Calculated properties

Crystal  Space group  System  Method  Remark  Result
tetragonal Cs2HI  P4/mbm  -  BLYP  -  calculated E_g 3.20 eV
hexagonal CsNiCl3  P63/mmc  copper-on-nickel substitution, dopant: Cu, 25%  GGA-PBEsol  -  largest atomic spin magnetic moment 1.451 Bohr magnetons
trigonal Si3Ge2Sn  P3m1  -  GGA-PBEsol  doubtful  elastic stiffness constant C44 41.09 GPa; Hill-averaged Poisson ratio 0.245; empirically estimated Vickers hardness 6.656 GPa; polycrystalline longitudinal sound velocity 5.609 km/s; v_t (polycrystal) 3.258 km/s; elastic-constant Debye temperature T_D 377.4 K
trigonal RuCoNiGe6  P3m1  -  r²SCAN  -  density of states within about 0.2 eV of the Fermi energy 0.453 states/eV per atom
cubic YCu2Er  Fm-3m  lithium-on-copper substitution, 1 of 16 replaced  GGA-PBEsol  doubtful  energy of substitution 0.61 eV
tetragonal LiTiO2  I41/amd  neutral antisite lithium on the titanium sublattice, 32-atom supercell, elemental reference states  r²SCAN  doubtful: it includes the strain energy of another functional's geometry  formation energy E_f 0.10 eV
BaSrTi2O6  Fm-3m  -  WC  doubtful: the cell and its end members may not have kept one structure  E_mix (ref. SrTiO3 and BaTiO3, both I4/mcm) 8.127 meV per atom
tetragonal GeS2  P42/nmc  two-dimensional structure, number of layers: 4  HSE06@PBE  -  electron affinity 4.10 eV
monoclinic Sb4SeTe5  P2/m  two-dimensional structure, 1 ML  LDA  -  valence band maximum below the vacuum level 4.96 eV
beta-quartz BeF2  -  (10-11)-oriented surface, thickness t = 10.0 Å  GGA-PBEsol  -  valence band maximum below the vacuum level 8.86 eV
FeOCl-type TiNI  -  two-dimensional structure, 1 ML  LDA  -  workfunction 5.55 eV
beta-GaS  P63/mmc  two-dimensional structure, 1 ML  revPBE+D3(BJ)  doubtful: the cell isn't fully relaxed  electron affinity 3.52 eV